Simulation summary

Crystal & Symmetry & Method & Result \\
\hline
H₆LuO₆Y & P-6, no. 174 & DFT-PBEsol & lowest zone-center optical phonon frequency (negative if imaginary) -136.3 cm^-1; mean clamped-ion dielectric constant 3.480; mean long-wavelength refractive index 1.866; extraordinary minus ordinary refractive index 0.072 \\
L12 Ni₃Ti & - & PET-OMat-S (machine-learned potential) & lowest zone-center optical phonon frequency (negative if imaginary) 199.6 cm^-1 \\